At the PBEsol level, Cu2LuYC2 (Fmmm) shows an energy of mixing from YCuC and LuCuC in the P42/mmc structure of 2.556 meV/atom.